Simulation summary

DFT-r2SCAN gives TbPO4 (P21/c) a ΔE(VB1–VB2) of 0.03 eV.
DFT-r2SCAN predicts that ordered Hf<sub>0.5</sub>Ti<sub>0.5</sub>PdSn (Pm) has a ΔE(VB1–VB2) of 0.00 eV.
DFT-r2SCAN predicts that ZnIn<sub>2</sub>SnP<sub>4</sub> (I-42m) has a ΔE(VB1–VB2) of 0.00 eV.
r²SCAN+rVV10 gives KNaTiBr<sub>6</sub> (P312) a ΔE(VB1–VB2) of 0.00 eV.
r²SCAN+rVV10 gives Ba<sub>2</sub>Mg<sub>2</sub>As<sub>2</sub>O (P6<sub>3</sub>/mmc) a ΔE(VB1–VB2) of 0.00 eV.
DFT-r2SCAN predicts that Ba2YF7 (C2/c) has a ΔE(VB1–VB2) of 0.00 eV.
DFT-r2SCAN predicts that Cs1 F3 Na1 Rb1 (P2₁/m, No. 11) has a ΔE(VB1–VB2) of 0.00 eV.
r²SCAN+rVV10 gives C<sub>14</sub>H<sub>14</sub>N<sub>4</sub>O<sub>4</sub>Zn (Cc) a ΔE(VB1–VB2) of 0.00 eV.
r²SCAN+rVV10 predicts that RbTlGeOSe<sub>2</sub> (C2/m) has a ΔE(VB1–VB2) of 0.01 eV.
DFT-r2SCAN predicts that pyrochlore La2Ti2O7 (Fd-3m) has a ΔE(VB1–VB2) of 0.00 eV.
r²SCAN+rVV10 predicts that CsScCl4 (Pbcn) has a ΔE(VB1–VB2) of 0.00 eV.
DFT-r2SCAN gives Ca<sub>5</sub>(BO<sub>3</sub>)<sub>3</sub>F (Cm) a ΔE(VB1–VB2) of 0.16 eV.
r²SCAN+rVV10 gives TbH<sub>2</sub>I (R-3m) a ΔE(VB1–VB2) of 0.95 eV.
DFT-r2SCAN predicts that skutterudite Sn<sub>3</sub>Ir<sub>2</sub>Se<sub>3</sub> has a ΔE(VB1–VB2) of 0.66 eV.
DFT-r2SCAN predicts that Na2ZnO2 (P21/c) has a ΔE(VB1–VB2) of 0.00 eV.
DFT-r2SCAN predicts that Pr<sub>2</sub>SnS<sub>5</sub> (Pbam) has a ΔE(VB1–VB2) of 0.11 eV.
r²SCAN+rVV10 gives C<sub>9</sub>H<sub>10</sub>O<sub>4</sub> (P2<sub>1</sub>) a ΔE(VB1–VB2) of 0.00 eV.
r²SCAN+rVV10 gives C<sub>6</sub>H<sub>12</sub>N<sub>2</sub>O<sub>5</sub> (C2/c) a ΔE(VB1–VB2) of 0.00 eV.
r²SCAN+rVV10 gives SmTbGeCl<sub>2</sub> (P3m1) a ΔE(VB1–VB2) of 0.00 eV.
DFT-r2SCAN predicts that double perovskite Ba<sub>2</sub>MgWO<sub>6</sub> has a ΔE(VB1–VB2) of 0.00 eV.
r²SCAN+rVV10 gives C<sub>13</sub>H<sub>22</sub>B<sub>2</sub>N<sub>2</sub>Zn (P-1) a ΔE(VB1–VB2) of 0.01 eV.
DFT-r2SCAN gives Si (P2<sub>1</sub>/m) a ΔE(VB1–VB2) of 0.33 eV.
DFT-r2SCAN predicts that K3GeF7 (P4/mbm) has a ΔE(VB1–VB2) of 0.00 eV.
DFT-r2SCAN predicts that Rb2AuH3 (C2/c) has a ΔE(VB1–VB2) of 0.00 eV.
DFT-r2SCAN predicts that Sr<sub>2</sub>B<sub>2</sub>O<sub>5</sub> (Immm) has a ΔE(VB1–VB2) of 0.91 eV.
DFT-r2SCAN gives AlVMoO<sub>7</sub> (Pnma) a ΔE(VB1–VB2) of 0.00 eV.
DFT-r2SCAN predicts that La<sub>6</sub>BO<sub>6</sub>N<sub>3</sub> (Cmcm) has a ΔE(VB1–VB2) of 0.00 eV.
r²SCAN+rVV10 gives LiCdAsS4 (I-4) a ΔE(VB1–VB2) of 0.38 eV.
DFT-r2SCAN gives La<sub>2</sub>SnO<sub>2</sub>S<sub>3</sub> (Pnma) a ΔE(VB1–VB2) of 0.00 eV.
r²SCAN+rVV10 gives C<sub>6</sub>H<sub>8</sub>Cl<sub>2</sub>N<sub>2</sub>Pt (P2/c) a ΔE(VB1–VB2) of 1.21 eV.
r²SCAN+rVV10 gives CoGeTe<sub>3</sub> (R-3) a ΔE(VB1–VB2) of 0.05 eV.
r²SCAN+rVV10 predicts that Ca<sub>2</sub>SiSe<sub>4</sub> (Ama2) has a ΔE(VB1–VB2) of 0.10 eV.